Computed values

Within PBEsol, Ti2CoNiSi2 (R3m) (+1% biaxial strain in the (0001) plane) (remark: doubtful: the average over energy may be far from the value at the Fermi level itself, and can even change the other way) is found to have an electronic DOS in a window of about ±0.2 eV centered on the Fermi energy of 0.686 states/eV per atom.
Within r2SCAN, monoclinic As3MoPW (Cm) is found to have an electronic DOS in a window of about ±0.2 eV centered on the Fermi energy of 0.282 states/eV per atom.
Within HLE17, tetragonal CuTa (P4/mmm) is found to have an electronic DOS in a window of about ±0.2 eV centered on the Fermi energy of 0.985 states/eV per atom and a mean Fermi speed of 4.601 10⁵ m/s.
Nb4W2Ta3 (P-3m1) (on the lattice of Nb4W2Mo3) was studied in r2SCAN (remark: doubtful), where its electronic DOS in a window of about ±0.2 eV centered on the Fermi energy equals 0.937 states/eV per atom.
hexagonal LuZn2 (P6/mmm) was studied in mBEEF, where its electronic DOS in a window of about ±0.2 eV centered on the Fermi energy equals 0.531 states/eV per atom and its mean Fermi speed equals 6.546 10⁵ m/s.
Ca2PdAu3Al2 (P3m1) was studied in HSEsol+SOC, where its electronic DOS in a window of about ±0.2 eV centered on the Fermi energy equals 0.425 states/eV per atom.
Within HSE06, orthorhombic B4MnV2 (Immm) is found to have an electronic DOS in a window of about ±0.2 eV centered on the Fermi energy of 0.255 states/eV per atom, a spin polarization near the Fermi level of 17.36 % and a maximum local spin moment of 3.067 μB.
Within LAK, tetragonal Al4CeGa2Ir (P4/mmm) (at 6 GPa) is found to have an electronic DOS in a window of about ±0.2 eV centered on the Fermi energy of 0.568 states/eV per atom.
Within PBEsol, Mo2RhCo (P4/mmm) is found to have an electronic DOS in a window of about ±0.2 eV centered on the Fermi energy of 0.567 states/eV per atom, a mean Fermi speed of 5.846 10⁵ m/s, an arithmetic mean of the Voigt and Reuss shear moduli of 145.2 GPa, a Hill-averaged Young's modulus of 373.1 GPa, an elastic modulus C11 of 394.9 GPa and an elastic modulus C12 of 265.7 GPa.
Within HSEsol, MoRuCoSi3 (Pmm2) is found to have an electronic DOS in a window of about ±0.2 eV centered on the Fermi energy of 0.307 states/eV per atom.
Y2RuNiGe4 (Amm2) was studied in r2SCAN, where its electronic DOS in a window of about ±0.2 eV centered on the Fermi energy equals 0.466 states/eV per atom, its arithmetic mean of the Voigt and Reuss shear moduli equals 27.95 GPa, its Hill-averaged Young's modulus equals 77.30 GPa, its isotropic Poisson ratio (VRH) equals 0.383, its polycrystalline longitudinal sound velocity equals 4.558 km s⁻¹ and its transverse acoustic velocity v_T in polycrystalline form equals 1.988 km s⁻¹.
rhombohedral Ge5Pb3 (R3m) was studied in PBEsol, where its electronic DOS in a window of about ±0.2 eV centered on the Fermi energy equals 0.371 states/eV per atom.
cubic AlCaF6 (Fm-3m) was studied in AM05, where its electronic DOS in a window of about ±0.2 eV centered on the Fermi energy equals 1.405 states/eV per atom.
tetragonal GaIr3La2Si4 (P-4m2) (at 6 GPa) was studied in r2SCAN, where its electronic DOS in a window of about ±0.2 eV centered on the Fermi energy equals 0.578 states/eV per atom.
Within r2SCAN, Ni5InAs (P4/mmm) is found to have an electronic DOS in a window of about ±0.2 eV centered on the Fermi energy of 0.215 states/eV per atom.
Within r²SCAN+D3(BJ), tetragonal AlLaZn3 (I4mm) is found to have an electronic DOS in a window of about ±0.2 eV centered on the Fermi energy of 0.396 states/eV per atom.
Within PBEsol, monoclinic PdTe5 (C2/m) (+2% biaxial strain in the (001) plane) (remark: doubtful: it relaxed to a cell whose proportions differ from the given one's by over 8%) is found to have an electronic DOS in a window of about ±0.2 eV centered on the Fermi energy of 0.252 states/eV per atom, an energy relative to the unstrained structure of 4.497 meV per atom and an average in-plane stress (tensile positive) of 1.346 GPa.
Within r2SCAN, rhombohedral CaO6RuSb2 (R3) is found to have an electronic DOS in a window of about ±0.2 eV centered on the Fermi energy of 0.209 states/eV per atom, a spin polarization near the Fermi level of -99.97 % and a maximum local spin moment of 1.426 μB.
Within rev-vdW-DF2, orthorhombic AlCuPt (Imma) is found to have an electronic DOS in a window of about ±0.2 eV centered on the Fermi energy of 0.382 states/eV per atom.
Within r2SCAN, In4Se3 (R-3m) (remark: doubtful) is found to have an electronic DOS in a window of about ±0.2 eV centered on the Fermi energy of 0.401 states/eV per atom.
Pt7In (Fm-3m) (on the lattice of Hg7In) was studied in optB88-vdW, where its electronic DOS in a window of about ±0.2 eV centered on the Fermi energy equals 2.527 states/eV per atom.
Within AM05, Sc4CGa2 (I4/mmm) (on the lattice of Y4CGa2) (remark: doubtful: the average over energy may be far from the value at the Fermi level itself, and can even change the other way) is found to have an electronic DOS in a window of about ±0.2 eV centered on the Fermi energy of 0.302 states/eV per atom.
Within HSE06, Ti3MoRu2 (P4/mmm) is found to have an electronic DOS in a window of about ±0.2 eV centered on the Fermi energy of 0.475 states/eV per atom.
Within AM05, orthorhombic Al5CoNi2 (Imm2) is found to have an electronic DOS in a window of about ±0.2 eV centered on the Fermi energy of 0.352 states/eV per atom.